amorphous In-Ga-Zn oxide (In:Ga:Zn = 10:1:1), In atom (bonded to 6 O at 2.10 to 2.50 Å), defect-free, quenched sample 5 by r²SCAN with semicore states (remark: such values missed their lab check, which had only other elements; a learned potential made the glass) -> C_Q (e²qQ/h) of ¹¹⁵In -236 MHz
amorphous In-Ga-Zn oxide (In:Ga:Zn = 4:1:1), In atom (bonded to 6 O at 2.07 to 2.51 Å), defect-free, quenched sample 7 by LAK on r²SCAN geometries (remark: such values missed their lab check, which had only other elements; a learned potential made the glass; the sign means little, as η is near 1) -> C_Q (e²qQ/h) of ¹¹⁵In 93 MHz
amorphous In2O3, In atom (bonded to 6 O; 3.68 Å from the defect) at interstitial H (charge +1; as a hydroxyl; nearest metals In at 2.4 Å, In at 2.7 Å, In at 2.7 Å, In at 2.8 Å and In at 2.8 Å) by HSE06 on r²SCAN geometries (remark: such values missed their lab check, which had only other elements; a learned potential made the glass) -> C_Q (e²qQ/h) of ¹¹⁵In 160 MHz
indium zinc oxide (amorphous, 5 In per 1 Zn), In atom (bonded to 5 O; to 6 O without the defect; 3.15 Å from the defect) at an O vacancy (charge +2; the missing O was bonded to 4 In; nearest metals In at 2.1 Å, In at 2.4 Å, In at 2.6 Å, In at 3.1 Å and In at 3.1 Å) by LAK on r²SCAN geometries (remark: such values missed their lab check, which had only other elements; a learned potential made the glass) -> C_Q (e²qQ/h) of ¹¹⁵In 337 MHz